DFT results

- Ag2ZnGeSe3Te (Ama2): PET-OMAD-S (machine-learned potential) B$_{0}$ 52 GPa
- Mg$_{3}$Sn$_{3}$Se$_{2}$Te$_{4}$ (C2/m), +3% strain along [001], no Poisson relaxation: PBEsol energy difference ΔE with respect to the unstrained lattice 4.947 meV per atom, uniaxial tensile stress (negative in compression) 1.841 GPa
- Al8As3Sb5 (R3m), at 4 GPa: PBEsol hole effective mass (harmonic mean over directions) 0.276 m0
- HfTi$_{3}$O$_{8}$ (Immm), under uniaxial strain of +1.6% in the [100] direction: GFN1-xTB (tight binding) hole effective mass (harmonic mean over directions) 0.782 m0, energy difference ΔE with respect to the unstrained lattice 1.916 meV per atom, uniaxial tensile stress (negative in compression) 3.891 GPa
- LiMgBN$_{2}$ (I$\bar{4}$m2): PET-OMAD-S (machine-learned potential) average volume per atom 13 A^3/atom
- CsBrF6 (R-3m), +3% uniaxial strain along [0001], other dimensions held: PBEsol energy difference ΔE with respect to the unstrained lattice 0.755 meV per atom, uniaxial tensile stress (negative in compression) 0.439 GPa
- CaSnS2 (P4/nmm), started as P21/m: rMS-RPBEl average volume per atom 25 A^3/atom
- Fe$_{5}$Si$_{7}$ (I4mm): AM05 density of states N(E) averaged over approximately E$_{F}$ ± 0.4 eV 0.833 states/eV per atom, DOS spin polarization near E$_{F}$ -15.27 %, largest atomic spin magnetic moment 0.378 μB
- TaMn$_{4}$PtC$_{2}$ (Immm): MACE-MPA-0 (machine-learned potential) isotropic shear modulus μ (Hill approximation) 92.58 GPa, Young's modulus (Voigt–Reuss–Hill average) 240.3 GPa, ν$_{H}$ 0.298, polycrystalline longitudinal sound velocity 5.250 km s⁻¹, speed of sound (shear waves, polycrystal) 2.818 km s⁻¹, Θ$_{D}$ (elastic) 420.8 K
- SiF$_{4}$ (C2/c), (001) biaxial strain, ε$_{∥}$ = +2%, ε$_{⊥}$ = 0: HSE06+D3 computed E$_{gap}$ 10.3 eV
- Si2H2Cl4 (P21/c), +1.5% uniaxial strain along [001], other dimensions held: RS-DDH computed E$_{g}$ (direct) 7.491 eV
- zinc-blende AlP (F-43m): PBEsol (remark: without LO-TO splitting) top zone-centre optical mode 434 cm^-1; vs measured: zone-centre TO phonon 13.2 THz
- Li$_{10}$Zn$_{4}$O$_{9}$ (P4$_{2}$/nmc), +1% (001) biaxial strain: HSE06 (001) out-of-plane strain -0.749 %
- MnFe$_{2}$In$_{3}$ (P4/mmm): r2SCAN (remark: not the ground state; doubtful: it relaxed to a cell whose proportions differ from the given one's by over 8%) heat of formation 0.2 eV/atom
- Ag$_{5}$In$_{2}$ (P$\bar{1}$): HSE06 density of states N(E) averaged over approximately E$_{F}$ ± 0.2 eV 0.219 states/eV per atom
- PtCo$_{2}$Pd (P3m1): PBEsol+DMFT highest long-lived on-site d-electron moment in the paramagnetic (PM) phase 1.242 μB, largest instantaneous d-shell magnetic moment 1.780 μB, quasiparticle mass enhancement 2.685